Task: estimate the r2SCAN-D4/SMD//B3LYP-D4 result for the aqueous cleavage of the Si-O bond of Si(CH2NH2)(OH)2-OSiH3 (a cluster model of a low-k film or a silane's monolayer) by water (helped by H3PO4) (explicit solvation by 3 further H2O, 1 mol dm⁻³ etchant, associative mechanism as an alternative to the lowest route found) (remark: this method missed its lab check).
Answer: Gibbs energy barrier at 25 °C (largest rise from the reactants or any minimum reached first) 58.1 kJ/mol

Task: estimate the HSE06 on r2SCAN+rVV10 geometries result for antipolar Pbca-HfO₂ with 6.25% of the host cations replaced by yttrium and 6.25% by niobium (fully relaxed Hf₂₈Y₂Nb₂O₆₄ supercell, one special quasi-random structure) (remark: not checked against measurements).
Answer: highest filled level relative to the polar Pca21 phase's (aligned at the anions) -0.12 eV and lowest empty level relative to the polar Pca21 phase's (aligned at the anions) -0.07 eV

Q: What does DFT (r2SCAN) give for S in place of Cu at the Σ = 5 (310) symmetric tilt grain boundary (tilt axis [001]) in θ-CuAl₂ (areal solute density 1/0.91 nm⁻²) (remark: not checked against measurements)?
A: The Rice-Wang change in the work of separation per solute atom (negative if embrittling) (solute at its most stable site on either fracture surface) is -1.83 eV, the change in the work of separation per area (solute at its most stable site on either fracture surface) is -0.32 J/m² and the free-surface segregation energy from a substitutional site in bulk CuAl2 (negative if bound) (solute at its most stable site on either fracture surface) is -2.51 eV.

Q: What does RPBE + transition-state theory with r2SCAN vibrations give for the La adatom on the Si-terminated (101) surface of ThSi₂-type LaSi₂ (unreconstructed surface) (remark: the same calculation in r2SCAN missed its lab check on pure metals' adatoms; its lowest form is Si vacancy plus Si adatom plus La adatom; a lower path may exist; a lower form of the defect may exist; another, rearranged cut of this plane is lower; this ideal face wouldn't be stable in equilibrium)?
A: The log10 of the defect's own diffusion coefficient in cm²/s at 300 °C (along [010]) is -17.8.